Relaxed structures from a DFT study of these cases:
- P on Si's site with added H near the interface of SiO2 on Si(001)
- P on Si's site near the interface of SiO2 on Si(001)

They can include metastable forms and reference structures, such as a clean host or a free molecule. Learned potentials proposed many of the starting structures, and made any amorphous part.

A periodic cell (H7O86PSi165), relaxed in r2SCAN:
259
Lattice="12.1738 0 0 0 12.1738 0 -0.3008 0.1299 29.8115" pbc="T T T"
O 5.953 6.056 0.088
Si 9.347 11.248 0.104
O 3.792 1.381 0.203
Si 2.445 8.947 0.392
Si 2.241 0.919 0.535
O 10.41 10.091 0.467
Si 4.466 5.544 0.631
Si 11.714 7.676 0.623
Si 7.099 10.563 0.619
Si 5.27 1.915 0.688
Si 11.891 3.905 0.726
Si 7.439 6.608 0.657
Si 9.542 3.28 0.887
O 9.863 0.303 1.007
Si 2.306 10.975 1.677
Si 3.492 7.336 1.807
Si 6.093 0.074 1.916
Si 1.097 2.429 1.945
Si 7.178 8.578 1.912
Si 10.893 9.43 1.913
Si 8.395 4.963 2.027
Si 12.084 5.866 1.975
Si 4.802 3.728 2.061
Si 9.643 1.391 2.214
Si 4.152 11.561 3.148
Si 5.29 8.014 3.214
Si 0.5 10.409 3.163
Si 2.9 3.137 3.311
Si 1.745 6.637 3.252
Si 9.018 9.075 3.304
Si 7.783 0.683 3.424
Si 11.564 1.776 3.445
Si 6.621 4.282 3.399
Si 10.229 5.553 3.379
Si 1.102 8.537 4.548
Si 3.521 1.222 4.569
Si 5.944 6.187 4.604
Si 4.729 9.799 4.625
Si 8.409 10.935 4.634
Si 10.851 3.673 4.684
Si 2.345 4.915 4.716
Si 12.105 12.101 4.718
Si 7.183 2.479 4.777
Si 9.627 7.34 4.752
Si 1.749 0.615 6.03
Si 5.314 1.837 6.021
Si 0.499 4.302 6.035
Si 4.179 5.531 6.033
Si 7.739 6.753 6.006
Si 11.499 7.951 6.033
Si 2.908 9.153 5.974
Si 6.574 10.365 6.005
Si 10.225 11.51 6.001
Si 9.042 3.067 6.069
Si 9.634 1.177 7.339
Si 8.365 4.93 7.349
Si 1.123 2.478 7.385
Si 4.757 3.682 7.382
Si -0.074 6.112 7.41
Si 3.554 7.354 7.381
Si 7.192 8.557 7.4
Si 10.868 9.751 7.416
Si 2.342 10.969 7.382
Si 5.97 12.192 7.374
Si 7.81 0.626 8.727
Si 11.434 1.817 8.681
Si 10.19 5.534 8.678
Si 4.158 11.573 8.748
Si 2.944 3.09 8.755
Si 6.588 4.271 8.754
Si 1.75 6.731 8.767
Si 5.384 7.94 8.768
Si 9.043 9.12 8.77
Si 0.513 10.421 8.762
P 10.11 3.446 9.519
Si -0.092 0.088 10.144
Si 3.526 1.241 10.093
Si 7.167 2.433 10.113
Si 2.439 4.928 10.135
Si 6.013 6.103 10.133
Si 1.128 8.572 10.098
Si 4.786 9.769 10.118
Si 8.429 10.984 10.093
Si 9.665 7.286 10.155
H 11.799 3.854 10.875
Si 5.34 1.832 11.449
Si 8.988 3.077 11.442
Si 1.74 0.675 11.508
Si 4.222 5.517 11.541
Si 7.835 6.689 11.513
Si 11.509 7.921 11.473
Si 2.958 9.145 11.454
Si 6.612 10.398 11.466
Si 10.25 11.617 11.457
Si 0.796 4.329 11.662
Si 6.005 0.058 12.829
Si 9.729 1.316 12.807
Si 7.207 8.558 12.796
Si 10.851 9.768 12.774
Si 2.351 10.971 12.782
Si 4.834 3.641 12.862
Si 8.497 4.878 12.909
Si 0.031 6.148 12.881
Si 3.557 7.364 12.876
Si 1.29 2.474 12.989
Si 7.856 0.772 14.142
Si 9.012 9.204 14.126
Si 0.519 10.332 14.101
Si 11.538 1.917 14.225
Si 10.397 5.519 14.202
Si 5.4 7.992 14.185
Si 4.164 11.56 14.154
Si 6.623 4.225 14.273
Si 1.786 6.737 14.315
Si 3.13 3.014 14.364
Si 9.745 7.411 15.448
Si 8.398 11.088 15.423
Si -0.07 12.16 15.431
Si 6.01 6.165 15.492
Si 2.546 4.907 15.646
Si 1.079 8.583 15.603
Si 4.801 9.792 15.578
Si 3.645 1.102 15.674
Si 10.96 3.718 15.655
Si 7.188 2.397 15.755
Si 7.971 6.59 16.664
Si 10.299 11.457 16.726
Si 1.803 0.124 16.83
Si 6.484 10.935 16.789
Si 8.926 3.555 16.899
Si 11.265 8.482 16.909
Si 2.857 9.386 16.859
Si 5.59 1.049 17.03
Si 0.713 4.341 16.956
Si 4.352 5.589 17.044
O 8.324 5.064 17.141
O 10.731 9.973 17.273
O 2.364 10.857 17.375
O 0.407 5.805 17.604
H 4.845 4.372 17.759
H 10.045 0.176 17.888
O 7.862 7.608 17.935
O 1.253 0.8 18.206
O 1.064 3.39 18.24
O 3.089 8.442 18.194
O 6.95 10.159 18.175
O 9.266 3.105 18.44
O 11.351 7.862 18.419
Si 4.172 7.322 18.675
Si 7.062 8.68 18.831
Si 11.724 6.361 18.855
O 10.388 5.479 19.005
O 5.559 8.108 18.991
Si 1.599 2.111 19.07
Si 4.633 1.354 19.22
O 3.213 2.184 19.246
Si 9.692 4.155 19.61
O 4.365 12.024 19.815
O 3.733 6.727 20.145
O 5.625 2.16 20.219
O 0.443 6.341 20.181
O 7.864 8.813 20.223
O 8.412 4.637 20.442
O 0.808 1.987 20.478
O 10.786 3.431 20.517
H 2.156 11.018 20.569
O 6.077 5.713 20.802
Si 3.484 11.391 21.049
O 10.601 0.883 21.141
O 8.006 1.472 21.069
H 2.418 7.972 21.117
O 8.736 11.148 21.132
Si 11.552 2.204 21.203
Si 4.717 6.356 21.401
Si 6.566 2.038 21.529
Si 7.283 4.928 21.535
Si 8.138 9.704 21.546
Si 9.119 0.449 21.647
Si 0.551 6.938 21.675
O 4.216 10.09 21.674
O 1.739 8.023 21.798
O 6.753 3.522 22.146
O 11.33 7.649 22.059
O 3.364 0.348 22.205
O 5.087 7.698 22.21
O 4.005 5.244 22.329
O 6.731 9.833 22.321
O 9.204 9.037 22.538
O 5.877 1.078 22.65
O 0.773 5.659 22.643
Si 5.247 9.261 22.59
O 11.782 2.645 22.743
O 7.79 5.856 22.763
Si 4.346 1.136 23.212
O 3.904 2.684 23.165
O 9.967 4.565 23.208
Si 10.404 8.233 23.232
O 9.021 0.549 23.262
Si 3.875 4.23 23.584
Si 10.998 3.508 23.867
Si 8.959 5.651 23.864
O 9.755 7.031 24.115
Si 1.072 5.3 24.181
O 11.299 9.148 24.231
O 4.982 9.432 24.188
O 2.453 4.493 24.292
O 11.284 0.225 24.458
Si 9.839 0.933 24.592
O 4.244 0.455 24.685
O 5.04 4.508 24.681
O 10.095 2.518 24.767
O -0.096 4.324 24.752
O 1.137 6.667 25.023
O 1.69 11.992 24.956
O 4.792 7.05 25.125
O 8.376 5.109 25.261
Si 5.427 8.502 25.444
O 7.055 8.484 25.592
Si 0.213 12.154 25.601
Si 11.175 9.377 25.839
Si 3.08 12.276 25.756
O 9.045 0.439 25.886
Si 4.934 5.619 25.857
O 9.58 9.425 26.09
O -0.248 10.751 26.305
Si 1.111 7.375 26.474
O 2.254 8.521 26.493
O 0.302 1.318 26.553
O 11.857 8.133 26.64
Si 8.063 9.258 26.608
O 2.898 1.392 26.729
Si 7.735 5.069 26.737
O 6.269 5.747 26.747
O 3.306 11.003 26.721
O 3.663 5.251 26.764
O 7.44 10.743 26.803
O 4.813 8.971 26.873
O 7.437 3.547 27.175
Si 3.317 9.477 27.247
Si 8.257 12.089 27.173
Si 1.542 1.925 27.449
O 1.732 3.546 27.602
O 1.371 6.205 27.584
O 7.245 1.028 27.744
Si 2.46 5.001 27.803
O 8.721 5.865 27.752
O 8.155 8.464 28.011
Si 7.261 2.508 28.393
O 9.303 11.727 28.351
Si 8.721 7.144 28.782
O 3.007 9.382 28.836
O 1.248 1.209 28.876
H -0.18 4.271 29.128
O 5.868 2.604 29.23
H 6.017 10.482 29.183
O 8.537 2.787 29.341
O 3.137 5.141 29.27
O 10.249 7.418 29.315
O 0.648 8.459 29.796

A periodic cell (H7O86PSi165, charge +1, net moment 1 μB), relaxed in r2SCAN:
259
Lattice="12.1738 0 0 0 12.1738 0 -0.3008 0.1299 29.8115" pbc="T T T"
O 0.966 8.339 0.006
O 5.972 6.084 0.108
Si 9.361 11.261 0.106
O 3.809 1.396 0.219
Si 2.463 8.96 0.399
Si 2.257 0.934 0.536
O 10.411 10.094 0.482
Si 4.483 5.563 0.634
Si 11.727 7.689 0.63
Si 7.114 10.58 0.625
Si 5.289 1.933 0.694
Si 11.907 3.922 0.727
Si 7.462 6.631 0.668
Si 9.559 3.295 0.888
O 9.887 0.312 1.013
Si 2.319 10.992 1.683
Si 3.517 7.352 1.823
Si 6.108 0.091 1.924
Si 1.113 2.447 1.946
Si 7.204 8.604 1.931
Si 10.904 9.443 1.926
Si 8.413 4.978 2.032
Si 12.102 5.88 1.983
Si 4.82 3.748 2.069
Si 9.662 1.404 2.212
Si 4.164 11.577 3.148
Si 5.324 8.024 3.237
Si 0.511 10.429 3.169
Si 2.915 3.154 3.312
Si 1.763 6.656 3.258
Si 9.037 9.11 3.336
Si 7.804 0.699 3.426
Si 11.579 1.797 3.446
Si 6.642 4.298 3.405
Si 10.245 5.57 3.383
Si 3.531 1.239 4.571
Si 5.989 6.192 4.636
Si 1.118 8.558 4.551
Si 4.747 9.82 4.625
Si 10.872 3.693 4.688
Si 2.363 4.933 4.719
Si 8.436 10.979 4.676
Si 12.121 12.128 4.727
Si 7.201 2.49 4.777
Si 9.649 7.357 4.761
Si 1.76 0.634 6.038
Si 5.332 1.842 6.012
Si 0.516 4.322 6.039
Si 4.2 5.544 6.033
Si 11.51 7.981 6.034
Si 2.925 9.181 5.969
Si 6.586 10.38 6.013
Si 9.059 3.081 6.067
Si 7.796 6.751 6.056
Si 10.259 11.574 6.052
Si 9.652 1.249 7.404
Si 1.133 2.502 7.395
Si 4.777 3.685 7.362
Si 8.404 4.901 7.4
Si -0.072 6.136 7.404
Si 3.571 7.379 7.365
Si 7.199 8.57 7.41
Si 10.874 9.775 7.427
Si 2.349 10.988 7.389
Si 5.97 12.204 7.38
Si 7.812 0.631 8.731
Si 2.97 3.117 8.739
Si 10.23 5.541 8.741
Si 1.75 6.785 8.738
Si 11.465 1.898 8.767
Si 6.584 4.28 8.753
Si 5.381 7.954 8.769
Si 9.039 9.148 8.77
Si 0.517 10.441 8.764
Si 4.159 11.595 8.759
Si 3.548 1.275 10.105
Si 7.212 2.456 10.093
P 10.787 3.722 10.079
Si 2.417 4.975 10.073
Si 5.978 6.101 10.129
Si 1.116 8.591 10.1
Si 4.779 9.78 10.121
Si 8.43 10.996 10.106
Si -0.082 0.096 10.157
Si 9.628 7.314 10.154
H 0.978 2.83 10.403
Si 0.605 4.067 11.322
Si 1.755 0.66 11.524
Si 5.388 1.846 11.456
Si 9.028 3.099 11.461
Si 4.175 5.507 11.544
Si 7.801 6.684 11.513
Si 11.492 7.902 11.46
Si 2.952 9.135 11.451
Si 6.607 10.398 11.469
Si 10.257 11.61 11.464
Si 9.7 1.294 12.819
Si -0.021 6.032 12.76
Si 7.185 8.552 12.796
Si 10.842 9.75 12.78
Si 2.344 10.948 12.784
Si 5.997 12.224 12.835
Si 4.802 3.634 12.861
Si 8.444 4.871 12.915
Si 3.537 7.352 12.868
Si 1.197 2.44 12.986
Si 8.995 9.186 14.125
Si 0.51 10.307 14.1
Si 4.15 11.547 14.148
Si 7.834 0.756 14.157
Si 10.37 5.471 14.17
Si 1.737 6.651 14.231
Si 5.378 7.98 14.181
Si 11.486 1.885 14.257
Si 3.071 3.006 14.334
Si 6.581 4.216 14.285
Si 9.738 7.376 15.419
Si 8.378 11.067 15.432
Si -0.099 12.129 15.44
Si 5.985 6.16 15.493
Si 1.054 8.51 15.549
Si 2.519 4.886 15.626
Si 4.786 9.781 15.568
Si 3.603 1.083 15.656
Si 10.923 3.705 15.661
Si 7.155 2.386 15.759
Si 7.955 6.581 16.655
Si 10.28 11.416 16.738
Si 1.779 0.084 16.828
Si 2.837 9.325 16.819
Si 6.456 10.929 16.791
Si 8.888 3.549 16.91
Si 0.693 4.312 16.945
Si 11.257 8.434 16.888
Si 5.552 1.042 17.022
Si 4.325 5.563 17.033
O 8.285 5.057 17.147
O 10.723 9.925 17.246
O 2.304 10.786 17.317
O 0.42 5.77 17.613
H 4.816 4.328 17.715
H 10.034 0.119 17.913
O 7.874 7.635 17.895
O 1.275 0.741 18.227
O 1.038 3.324 18.196
O 3.078 8.401 18.161
O 6.918 10.161 18.178
O 9.232 3.092 18.443
O 11.351 7.826 18.398
Si 4.163 7.293 18.667
Si 7.053 8.675 18.819
Si 11.721 6.33 18.854
O 5.558 8.074 18.949
O 10.382 5.449 18.979
Si 1.591 2.078 19.065
Si 4.616 1.347 19.224
O 3.204 2.189 19.239
Si 9.68 4.14 19.612
O 4.335 12.017 19.806
O 3.731 6.716 20.141
O 5.626 2.142 20.208
O 0.426 6.317 20.186
O 7.851 8.805 20.21
O 8.412 4.641 20.448
O 0.8 1.971 20.47
O 10.78 3.412 20.503
H 2.14 11.009 20.589
O 6.076 5.716 20.802
O 10.598 0.869 21.142
O 8.009 1.474 21.072
H 2.421 7.948 21.103
O 8.721 11.145 21.116
Si 3.47 11.387 21.058
Si 11.546 2.191 21.202
Si 4.714 6.352 21.405
Si 6.564 2.031 21.525
Si 7.278 4.927 21.539
Si 8.133 9.698 21.535
Si 9.114 0.439 21.648
Si 0.549 6.929 21.676
O 4.216 10.093 21.676
O 1.735 8.018 21.775
O 6.742 3.518 22.136
O 11.332 7.645 22.06
O 3.36 0.352 22.205
O 5.074 7.699 22.207
O 4.004 5.24 22.332
O 6.731 9.821 22.316
O 9.21 9.037 22.519
O 5.874 1.071 22.643
O 0.782 5.658 22.649
Si 5.244 9.26 22.592
O 11.78 2.647 22.734
O 7.783 5.85 22.771
Si 4.347 1.135 23.214
O 3.909 2.684 23.172
O 9.974 4.577 23.203
Si 10.404 8.238 23.228
O 9.022 0.529 23.263
Si 3.879 4.229 23.592
Si 10.998 3.511 23.86
Si 8.963 5.656 23.865
O 9.748 7.042 24.112
Si 1.077 5.297 24.188
O 11.297 9.153 24.228
O 4.986 9.435 24.19
O 2.458 4.492 24.302
O 11.29 0.237 24.463
Si 9.839 0.934 24.588
O 4.25 0.452 24.686
O 10.085 2.522 24.75
O 5.047 4.512 24.685
O -0.094 4.319 24.75
O 1.141 6.663 25.032
O 1.695 12.002 24.96
O 4.803 7.055 25.131
O 8.392 5.115 25.267
Si 5.434 8.509 25.448
O 7.061 8.493 25.6
Si 0.218 12.163 25.604
Si 11.181 9.384 25.837
Si 3.085 12.281 25.759
O 9.049 0.448 25.889
Si 4.945 5.623 25.86
O 9.586 9.435 26.094
O -0.243 10.757 26.305
Si 1.116 7.379 26.478
O 2.259 8.525 26.502
O 0.31 1.325 26.561
O 11.861 8.139 26.64
Si 8.071 9.267 26.612
O 2.908 1.401 26.73
Si 7.747 5.076 26.74
O 3.306 11.012 26.731
O 3.676 5.258 26.773
O 6.28 5.75 26.752
O 7.447 10.751 26.817
O 4.818 8.979 26.876
O 7.455 3.553 27.18
Si 3.322 9.484 27.249
Si 8.268 12.096 27.177
Si 1.553 1.935 27.449
O 1.745 3.555 27.617
O 1.38 6.215 27.596
O 7.26 1.034 27.762
Si 2.472 5.013 27.809
O 8.73 5.872 27.763
O 8.168 8.475 28.018
Si 7.278 2.518 28.397
O 9.319 11.735 28.355
Si 8.736 7.156 28.783
O 3.02 9.39 28.844
O 1.265 1.22 28.882
H -0.161 4.293 29.132
O 5.886 2.621 29.24
H 6.021 10.488 29.198
O 8.552 2.799 29.349
O 3.153 5.161 29.279
O 10.264 7.427 29.326

A periodic cell (H7O86PSi165, charge +1, net moment 1 μB), relaxed in r2SCAN:
259
Lattice="12.1738 0 0 0 12.1738 0 -0.3008 0.1299 29.8115" pbc="T T T"
O 0.986 8.333 0.008
O 5.988 6.078 0.104
Si 9.368 11.253 0.105
O 3.832 1.396 0.217
Si 2.482 8.957 0.401
Si 2.28 0.932 0.532
O 10.422 10.088 0.475
Si 4.499 5.558 0.634
Si 11.744 7.683 0.627
Si 7.123 10.577 0.63
Si 5.311 1.93 0.697
Si 11.926 3.914 0.725
Si 7.477 6.626 0.664
Si 9.578 3.287 0.883
O 9.887 0.3 1.02
Si 2.34 10.992 1.676
Si 3.54 7.346 1.827
Si 6.131 0.094 1.934
Si 1.133 2.44 1.944
Si 7.216 8.598 1.928
Si 10.919 9.437 1.917
Si 8.431 4.971 2.025
Si 12.12 5.873 1.978
Si 4.844 3.744 2.07
Si 9.677 1.401 2.213
Si 4.185 11.572 3.148
Si 5.348 8.012 3.248
Si 0.529 10.426 3.154
Si 2.941 3.143 3.308
Si 1.782 6.646 3.254
Si 9.049 9.107 3.327
Si 7.825 0.705 3.444
Si 11.598 1.783 3.44
Si 6.667 4.293 3.41
Si 10.263 5.561 3.377
Si 1.142 8.558 4.531
Si 3.553 1.231 4.57
Si 4.762 9.813 4.623
Si 10.889 3.679 4.677
Si 2.395 4.922 4.711
Si 6.024 6.178 4.656
Si 9.659 7.351 4.746
Si 8.453 10.974 4.674
Si -0.037 12.114 4.719
Si 7.222 2.502 4.802
Si 1.78 0.614 6.028
Si 5.346 1.842 6.025
Si 0.544 4.293 6.011
Si 4.223 5.539 6.041
Si 11.523 7.988 5.995
Si 2.941 9.166 5.966
Si 6.6 10.375 6.006
Si 9.096 3.094 6.096
Si 7.84 6.739 6.086
Si 10.277 11.561 6.051
Si -0.015 6.14 7.314
Si 9.663 1.234 7.404
Si 1.152 2.473 7.379
Si 4.797 3.687 7.38
Si 3.589 7.37 7.371
Si 7.204 8.569 7.407
Si 10.885 9.756 7.421
Si 2.363 10.968 7.382
Si 5.986 12.195 7.379
Si 8.481 4.915 7.46
Si 7.821 0.628 8.737
Si 2.976 3.079 8.743
Si 1.765 6.742 8.717
Si 11.497 1.829 8.757
Si 6.622 4.287 8.771
Si 5.395 7.946 8.77
Si 9.033 9.154 8.76
Si 0.534 10.396 8.755
Si 4.174 11.572 8.751
Si 10.467 5.56 8.907
H 11.698 5.992 9.811
Si 3.569 1.244 10.096
Si 7.233 2.454 10.105
P 10.881 3.597 10.144
Si 2.334 4.896 10.084
Si 5.948 6.09 10.138
Si 1.098 8.54 10.089
Si 4.773 9.763 10.123
Si 8.428 10.994 10.114
Si -0.07 12.212 10.146
Si 9.565 7.353 10.19
Si 2.928 9.128 11.443
Si 1.757 0.653 11.493
Si 5.395 1.845 11.458
Si 9.052 3.071 11.486
Si 0.536 4.255 11.467
Si 4.125 5.483 11.526
Si 7.756 6.68 11.532
Si 11.442 7.947 11.471
Si 6.597 10.393 11.471
Si 10.252 11.615 11.47
Si 9.69 1.278 12.844
Si -0.079 6.099 12.796
Si 7.166 8.557 12.813
Si 10.827 9.774 12.801
Si 2.326 10.95 12.781
Si 5.99 12.22 12.838
Si 1.171 2.466 12.9
Si 4.793 3.635 12.853
Si 8.447 4.872 12.919
Si 3.513 7.343 12.858
Si 8.978 9.198 14.139
Si 0.495 10.329 14.115
Si 4.134 11.545 14.143
Si 7.818 0.749 14.171
Si 11.492 1.899 14.239
Si 10.343 5.508 14.207
Si 1.716 6.677 14.241
Si 5.351 7.974 14.182
Si 3.04 3.006 14.293
Si 6.572 4.215 14.278
Si -0.108 12.153 15.449
Si 5.972 6.157 15.495
Si 9.708 7.401 15.452
Si 8.359 11.068 15.451
Si 3.578 1.092 15.639
Si 2.494 4.886 15.605
Si 1.035 8.529 15.561
Si 4.762 9.779 15.567
Si 10.914 3.711 15.656
Si 7.141 2.389 15.759
Si 7.932 6.589 16.668
Si 10.267 11.435 16.746
Si 1.768 0.097 16.833
Si 2.817 9.336 16.83
Si 6.429 10.929 16.794
Si 8.878 3.55 16.907
Si 0.679 4.321 16.942
Si 11.243 8.455 16.905
Si 5.527 1.051 17.012
Si 4.3 5.564 17.022
O 8.276 5.059 17.14
O 10.723 9.951 17.265
O 2.298 10.802 17.327
O 0.41 5.782 17.606
H 4.781 4.327 17.709
H 10.019 0.143 17.917
O 7.837 7.625 17.921
O 1.276 0.757 18.234
O 1.034 3.339 18.195
O 3.052 8.403 18.168
O 6.885 10.162 18.183
O 9.223 3.097 18.441
O 11.345 7.837 18.41
Si 4.137 7.292 18.668
Si 7.021 8.678 18.83
Si 11.714 6.336 18.854
O 10.375 5.454 18.974
O 5.525 8.081 18.961
Si 1.588 2.096 19.068
Si 4.606 1.356 19.22
O 3.2 2.208 19.246
Si 9.671 4.146 19.608
O 4.322 12.028 19.802
O 3.713 6.708 20.142
O 5.631 2.143 20.196
O 0.42 6.314 20.185
O 7.827 8.816 20.217
O 8.403 4.65 20.442
O 0.796 1.989 20.472
O 10.769 3.417 20.502
H 2.134 11.009 20.592
O 6.068 5.725 20.799
O 10.597 0.874 21.141
O 8.011 1.484 21.074
H 2.412 7.958 21.099
O 8.713 11.154 21.118
Si 3.464 11.395 21.057
Si 11.54 2.2 21.201
Si 4.705 6.356 21.404
Si 6.562 2.037 21.518
Si 7.269 4.934 21.534
Si 8.126 9.707 21.54
Si 9.113 0.446 21.648
Si 0.545 6.931 21.673
O 4.217 10.105 21.677
O 1.722 8.03 21.766
O 6.732 3.525 22.129
O 11.325 7.639 22.059
O 3.354 0.36 22.204
O 5.063 7.707 22.2
O 4.004 5.245 22.338
O 6.729 9.826 22.331
O 9.211 9.044 22.513
O 5.872 1.074 22.634
O 0.79 5.665 22.648
Si 5.239 9.266 22.594
O 11.775 2.655 22.733
O 7.777 5.854 22.767
Si 4.347 1.138 23.21
O 3.91 2.687 23.174
O 9.972 4.583 23.201
Si 10.4 8.241 23.225
O 9.026 0.534 23.264
Si 3.88 4.231 23.595
Si 10.995 3.519 23.86
Si 8.957 5.662 23.86
O 9.739 7.049 24.111
Si 1.08 5.301 24.188
O 11.3 9.152 24.224
O 4.981 9.435 24.193
O 2.459 4.492 24.306
O 11.299 0.246 24.46
Si 9.846 0.939 24.588
O 4.257 0.45 24.681
O -0.095 4.327 24.748
O 5.049 4.511 24.689
O 10.085 2.528 24.752
O 1.147 6.666 25.035
O 1.703 12.002 24.959
O 4.813 7.054 25.129
O 8.389 5.117 25.263
Si 5.439 8.51 25.447
O 7.067 8.495 25.597
Si 0.226 12.166 25.602
Si 11.187 9.385 25.832
Si 3.094 12.281 25.756
O 9.061 0.445 25.889
Si 4.952 5.624 25.861
O 9.593 9.436 26.091
O -0.238 10.759 26.299
Si 1.123 7.381 26.48
O 2.266 8.527 26.505
O 0.32 1.326 26.562
O 11.869 8.142 26.639
Si 8.078 9.267 26.61
O 2.919 1.403 26.725
Si 7.754 5.077 26.739
O 3.315 11.012 26.73
O 3.682 5.266 26.774
O 6.286 5.748 26.757
O 7.455 10.75 26.818
O 4.827 8.978 26.877
O 7.467 3.553 27.18
Si 3.332 9.485 27.25
Si 8.278 12.095 27.176
Si 1.566 1.937 27.447
O 1.756 3.557 27.615
O 1.387 6.217 27.6
O 7.27 1.033 27.758
Si 2.48 5.015 27.812
O 8.741 5.872 27.758
O 8.179 8.473 28.016
Si 7.295 2.516 28.395
O 9.327 11.735 28.356
Si 8.751 7.155 28.779
O 3.035 9.388 28.845
O 1.285 1.22 28.88
H -0.143 4.283 29.13
O 5.908 2.62 29.245
H 6.019 10.499 29.207
O 8.575 2.791 29.342
O 3.164 5.158 29.281
O 10.28 7.423 29.321
